α-cristobalite SiO2(101) with 4.9 single silanols per nm², band of the C-C stretch of CH bonded to two C and Hf (the lower in wavenumber of 2 such; 2 modes per cell) at the reacting site before the step O-Hf(C5H5)2Cl* + H2O → O-Hf(C5H5)2(OH)* + HCl (earlier: HfCp2Cl2 binds at O-H and loses Cl as HCl), 1.6 nm² cell; rev-vdW-DF2 (remark: such values missed their lab check in r2SCAN+rVV10); intensity-weighted average harmonic wavenumber: 1129 1/cm